Calculated properties

r²SCAN run on C4CaMn4Tm3 (space group P-4m2) (remark: 4f levels left out) finished: calculated band gap = 0.00 eV